rev-vdW-DF2//r2SCAN+rVV10 predicts that NH2 bound to hydroxylated α-Al2O3(0001), areal density of bridging OH 15.3/nm² (not dissociated, surface concentration 0.73E14 cm-2) (remark: not checked against measurements) has an E_ads (negative for stable adsorption) of -0.39 eV.
PBE0-D3(BJ) predicts that gaseous Ru(iPrCp)2 has a shortest Ru-C distance, centre to ligand of 2.168 Å, a largest Ru-C separation between central Ru and a ligand C of 2.174 Å, a q(Ru) of the central atom, IAO of 0.58 e and a QTAIM atomic charge q(Ru) at the central atom of 0.61 e.
DFT (r2SCAN) predicts that the Σ15 (5-12)[11-2] symmetric tilt grain boundary in fluorite NiSi2 (remark: not checked against measurements) has a separation work with plain, relaxed crystal surfaces as the final state of 1.97 J/m^2 and a perfect-crystal cleavage energy for the planes of the boundary of 3.02 J/m^2.
ωB97X-D3(BJ) gives gaseous MoFCl5⁺ (doublet, cation of: pentachlorofluoromolybdenum) a vibrational zero-point energy of 0.263 eV, a lowest normal-mode frequency (harmonic) of 49 cm⁻¹ and a highest normal-mode frequency (harmonic) of 713 cm⁻¹.
r2SCAN molecular dynamics predicts that one impact of a neutral 14.3 eV Xe atom on bare (111) face of Pt (incidence angle 45° from the surface normal, impact parameters 0.94 and 1.90 Å to two top-layer Pt atoms, slab at 0 K, depth measured from the topmost host atom, positive inward) (remark: one trajectory, not a mean) has a kinetic energy of the target slab 307.9 fs into the simulation of 2.24 eV.
hybrid DFT (HSE06) gives a defect pair of N substituting for O and F substituting for O (N_O–F_O) in monoclinic Ga2O3 (lowest-energy structure taken separately for each charge) (remark: the pair may not be bound; not checked against measurements) a ΔEf (q = +2, EF = E_VBM) at a hydrostatic volume change ΔV/V0 = -1.5% of 93 meV, a ΔEf (q = +2, EF = E_VBM) at a hydrostatic volume change ΔV/V0 = +1.5% of -94 meV, a strain-induced shift in formation energy under -2% in-plane biaxial strain on (001), q = +2, EF = E_VBM of 462 meV, a strain-induced shift in formation energy under +2% in-plane biaxial strain on (001), q = +2, EF = E_VBM of -258 meV, a change in defect formation energy at -1% strain under uniaxial stress along [100], charge state +2, Fermi level at the VBM of 96 meV and a change in defect formation energy at +1% strain under uniaxial stress along [100], charge state +2, Fermi level at the VBM of -91 meV.
r2SCAN ΔSCF gives Cl on C's site in 4H-SiC (P63mc) (4H polytype, charge -1, on the C site with 4 Si at 1.88 to 1.90 Å, atom: Si with 3 C at 1.85 Å and 3 Si at 2.48 Å, 2.6 Å from the defect) (remark: such values missed their lab check; the frozen core may make Si's shifts 10 to 20% too large) a silicon 2p core-electron binding energy minus its value at the same site in the defect-free lattice of -1.43 eV, a Si 2p core-level binding energy shift relative to the average over Si sites in the perfect crystal of -1.41 eV, an initial-state term of ΔEB(Si 2p) (defective minus perfect crystal, same site) of -1.02 eV and a core-hole screening component of the silicon 2p XPS chemical shift vs. the same crystallographic site in the defect-free crystal of -0.41 eV.
rev-vdW-DF2 gives the dissociation of adsorbed Ru(C2H5) into adsorbed Ru(C2H4) and H on Ru(0001) (remark: this method missed its lab check; the barrier may be too low, as DFT didn't follow the whole path) an activation energy from the adsorbed reactant of 0.15 eV.
rev-vdW-DF2 gives the breakup of surface-bound CCN into adsorbed CN and a C adatom on the ruthenium/silicon-terminated (110) face of RuSi with the CsCl crystal structure a C···C distance in the TS, breaking bond of 2.05 Å, an imaginary frequency of the transition state (magnitude, rigid slab) of 158 cm⁻¹, a net Bader charge of the adsorbate at the transition state of -1.47 e and a ΔZPE‡ (forward) of -0.06 eV.
DFT (r2SCAN) gives an extra bismuth atom in fluorosilicate glass (SiOF) with F content of 7% (charge state 0, averaged over cells) (remark: not checked against measurements; the glass is a bond-switching model; charge or spin leaves the guest in some cells) an activation barrier for moving 10 Å from the ground-state site of 2.01 eV.
RPBE + a Boltzmann size-effect model gives beta′-ZnAg (#221) (single-crystalline, specularity parameter p = 0, average over crystal orientations) (remark: not checked against measurements; its bulk resistivity comes from a calculation that missed its lab check) a thin-film resistivity at 295 K and 5 nm thickness of 15.1 μΩ-cm, a thin-film resistivity at 295 K and 10 nm thickness of 11.2 μΩ-cm, a thin-film resistivity at 295 K and 20 nm thickness of 9.15 μΩ-cm and a thin-film resistivity at 295 K and 50 nm thickness of 7.91 μΩ-cm.
harmonic transition-state theory on r2SCAN+rVV10//rev-vdW-DF2 gives the reaction N2* → 2 N* on W(110) (remark: the same calculation in rev-vdW-DF2 missed its lab check on barriers) a base-10 logarithm of the forward reaction rate constant in s⁻¹ at 200 °C of 8.9, a base-10 logarithm of the forward reaction rate constant in s⁻¹ at 300 °C of 9.7, a base-10 logarithm of the forward reaction rate constant in s⁻¹ at 400 °C of 10.2, a log10(k_rev/s⁻¹) at 300 °C, per site at unit coverages of -10.5 and a log10 of the fraction of gas-phase collisions with the surface that lead to reaction at 300 °C of 0.0.
rev-vdW-DF2 predicts that the reaction chain-C6* → CCCCC* + C* on Si-terminated CoSi2(111) (chain-C6: a chain of bare carbon atoms) (remark: this method missed its lab check; the surface itself rearranges) has an activation energy from the adsorbed reactant of 1.29 eV.
PBEsol on rescaled r2SCAN geometries gives a free-standing [100] nanowire (d = 0.58 nm) of AlRh (#221) (6 atoms/cell, cell formula Al3Rh3) (remark: not checked against measurements) a per-atom excess energy E_exc vs. bulk (0 K) of 1.475 eV per atom and an excess energy normalized by the nominal surface area at 0 K of 2.61 J/m^2.
transition-state theory on CCSD(T)//PBE0-D3(BJ) predicts that the gas-phase reaction Sb(iBu)3 → SbH(iBu)2 + Me2C=CH2 (remark: not checked against measurements) has a log10 of the high-pressure-limit rate constant in s⁻¹ at 200 °C of -13.6, a log10 of the high-pressure-limit rate constant in s⁻¹ at 300 °C of -8.8 and a log10 of the high-pressure-limit rate constant in s⁻¹ at 400 °C of -5.4.
HSE06+rVV10 on r2SCAN+rVV10 geometries gives one Pb atom on free-standing monolayer h-BN with a four-atom hole (one B and its three neighbours) (where it lands, in a periodic sheet of 68 atoms) a HOMO level, with the atom-side vacuum level as zero of -3.90 eV and a LUMO level, with the atom-side vacuum level as zero of -2.60 eV.
transition-state theory on ωB97M-V//PBE0-D3(BJ) predicts that the gas-phase reaction InBr3 + H2S → InBr2(SH) + HBr (remark: not checked against measurements; the saddle lies below the separated products; the barrier from the reactants' complex may be much higher) has a log10 of the pseudo-first-order rate coefficient (s⁻¹) at 200 °C under 100 Pa of the co-reactant of 0.4, a log10 of the pseudo-first-order rate coefficient (s⁻¹) at 300 °C under 100 Pa of the co-reactant of 0.8 and a log10 of the pseudo-first-order rate coefficient (s⁻¹) at 400 °C under 100 Pa of the co-reactant of 1.1.
DFT (PBEsol) gives a TiN(001)/a-HfO2/TiN(001) stack with 5.2 additional O atoms per nm² (interface (1)) (remark: one small model of the interface; the same calculation in HSE06 failed its lab check) an electron Schottky barrier height at the metal/oxide interface of 2.09 eV.
HSE06-D3(BJ)//r2SCAN+rVV10 gives the reaction O-H* + HfCp(NMe2)3 → O-Hf(C5H5)(NMe2)2* + HNMe2 (HfCp(NMe2)3 = (cyclopentadienyl)tris(dimethylamido)hafnium) at a full inhibitor layer of ethanol (bound by EtOH + OH* → C2H5O* + H2O; 5.9 per nm²) on amorphous HfO2 surface with an OH density of 6.7 nm⁻² (1.19 nm² surface unit cell) (remark: not checked against measurements; a surface atom is drawn up, over an unknown barrier; one patch of a glass that a learned potential made) a reaction energy from the separated reactants to the adsorbed products of 1.11 eV and a reaction energy from the separated reactants to the separated products of 0.56 eV.
DFT (r2SCAN) predicts that Ru at the Mo/SiO2 coincidence phase boundary, (110) plane of Mo against the O-terminated (0001) plane of α-quartz SiO2 (solute replacing the most open Mo atom, one per 1.19 nm², 17:6 surface-cell coincidence, 4.7° rotation, strain on SiO2 -0.9% and -4.3%) (remark: not checked against measurements; an idealized interface, with no sites tried inside the SiO2; the partner has distorted) has a solute segregation energy, referenced to a substitutional site in bulk Mo (negative values favour segregation) of -0.16 eV.
scalar-relativistic PBE0 gives a neutral Na atom interacting with a neutral Mg atom in vacuum (lowest-energy electronic solution found, vs. two non-interacting atoms) (remark: not checked against measurements) an interaction potential at an internuclear distance of 0.1 Å of 9930.8 eV, an interaction potential at an internuclear distance of 0.125 Å of 6977.0 eV, an interaction potential at an internuclear distance of 0.15 Å of 5162.8 eV, an interaction potential at an internuclear distance of 0.2 Å of 3106.3 eV, an interaction potential at an internuclear distance of 0.25 Å of 1986.7 eV and an interaction potential at an internuclear distance of 0.3 Å of 1318.1 eV.
CCSD(T)//ωB97X-D3(BJ) gives gaseous BMeCl2 (name: dichloro(methyl)borane) (remark: not checked against measurements; the ion is at best metastable) an adiabatic EA of 0.05 eV and a vertical detachment energy of the anion of 1.14 eV.
HSE06 on r2SCAN geometries predicts that the recoil ejection of H from the surface of α-cristobalite SiO2(101) with 4.9 Si-CH3 per nm² (PKA: outermost H with 1 H–C bond to the surface, direction: outward normal, cell: 1.63 nm², temperature: 0 K) (remark: not checked against measurements) has an energy cost of removing a neutral hydrogen atom with all atomic positions fixed of 4.91 eV.
rev-vdW-DF2 gives the reaction hfac* + H2O* → Hhfac* + OH* on Ir(211) (Hhfac: hexafluoroacetylacetone (enol), hfac: hexafluoroacetylacetonate) (remark: not checked against measurements) a ΔE of reaction with adsorbates at infinite separation of -0.32 eV.
one-shot HSE06 on r2SCAN+rVV10 orbitals and geometries predicts that a free-standing (010) film of 6 cation layers cut from polar orthorhombic (Pca21) Hf0.5Zr0.5O2 (polar axis c, Hf and Zr in alternate planes, with 2 × (O added as a peroxide) on each face per 27 Å² cell) (remark: not checked against measurements) has a surface energy σ (mean of both faces, relative to the crystal and free O2 at 0 K) of 2.2 J/m^2, an energy above the monoclinic bulk (space group P21/c), with O2 referenced to the free molecule at 0 K of 660.5 meV per cation, a bulk energy of the parent phase with respect to monoclinic P21/c bulk of 66.1 meV per cation, a ΔE_rxn for bare film + O2 → surface peroxide, per O added (negative if exothermic) of 0.264 eV and an IP − IP_bare (each from the bulk valence band edge and averaged over both faces) of 1.68 eV.
RPBE//r2SCAN+rVV10 predicts that the reaction O(surface) + H2S(g) → S(surface) + H2O(g) on initially bare anatase TiO2(101), after replacing 3.4 O per nm² by S (surface unit cell of 1.16 nm²) (remark: not checked against measurements) has a coverage-averaged reaction energy, 0 → this coverage of 0.38 eV and a mean energy change of the reaction on going from 2.6 nm⁻² to this coverage of 0.40 eV.
DFT (r2SCAN) gives a defect pair of a vacancy on the O sublattice and B substituting for Si (V_O–B_Si) in Si2N2O (#36) (charge -1, atom: Si with 3 N at 1.84 to 1.86 Å, 1.3 Å from the defect) (remark: the vacancy's electrons may be shared out unevenly) a ground-state q_Bader(Si) of 1.66 e and a shift in the QTAIM atomic charge of Si from its value in the defect-free crystal of -1.47 e.
transition-state theory on optB88-vdW//r2SCAN+rVV10 gives the reaction [C4H12NSi]* + Zr(NMe2)4 → NMe2* + [C4H12NSi]Zr(NMe2)3* (Zr(NMe2)4 = tetrakis(dimethylamido)zirconium) at a full inhibitor layer of bis(dimethylamino)dimethylsilane (bound by SiMe2(NMe2)2 → SiC4H12N* + C2H6N*; 1.1 per nm²) on bare TiN(100) (1.78 nm² cell, gas at 10 Pa) (remark: not checked against measurements; a higher saddle may lie on the way; from a constrained structure, not a true saddle; with estimated vibrations) an Arrhenius activation energy of the surface reaction starting from the adsorbed state at 250 °C of 2.91 eV, a log10 k_fwd (k_fwd in s⁻¹, adsorbed reactant) at 250 °C of -20.6 and a log10 of the gross forward rate per site in s⁻¹ at 250 °C, not corrected for the reverse reaction of -26.7.
hybrid DFT (HSE06) predicts that O-vacancy defect near the interface of an amorphous ZrO2 film on amorphous Al2O3 (3-coordinated site (all Al) in amorphous Al2O3, 5.2 Å away from interface 2) (remark: one site in one model; a metastable level; this method missed its lab check) has an E(+1/0) − EV, with EV of amorphous ZrO2 of 3.51 eV, a depth of the (+1/0) defect level below the conduction band edge of amorphous ZrO2 of 1.56 eV, an E(+1/0) − EV, with EV of amorphous Al2O3 of 3.29 eV and a depth of the (+1/0) defect level below the conduction band edge of amorphous Al2O3 of 2.15 eV.
ωB97M-V/SMD//B3LYP-D4 with 12 explicit outer waters predicts that the aqueous half-reaction [Cu(C4H13N3)(H2O)2]²⁺ + e⁻ ⇌ [Cu(C4H13N3)(H2O)]⁺ + H2O (ligand, in any protonation state: diethylenetriamine) (remark: the method's mean absolute error on like measurements is 0.19 V) has a standard reduction potential vs. SHE of -0.41 V.
scalar-relativistic ωB97M-V predicts that a neutral B atom interacting with a neutral Nb atom in vacuum (energies in the center-of-mass system, collision at zero impact parameter, lowest state found) (remark: not checked against measurements) has a r_min at 1 eV of 1.404 Å, a r_min at 3 eV of 1.340 Å, a r_min at 10 eV of 1.207 Å, a r_min at 30 eV of 1.021 Å, a r_min at 100 eV of 0.792 Å and a r_min at 300 eV of 0.577 Å.
HSE06 on r2SCAN geometries gives an O atom (bonded to 1 In and 3 Zn; 3.06 Å from the defect) at an O vacancy (charge 0; the missing O was bonded to 3 In; nearest metals In at 1.7 Å, In at 1.8 Å, In at 2.1 Å, Zn at 3.1 Å and In at 3.2 Å) in amorphous InGaZnO4 (remark: such values missed their lab check; a learned potential made the glass) a ¹⁷O quadrupolar coupling constant C_Q of -1.40 MHz.